Calculated properties

Crystal  Space group  Functional  Mean electron mass [electron masses]
AlB<sub>2</sub>PAs<sub>2</sub>  Imm2, orthorhombic  TASK  0.35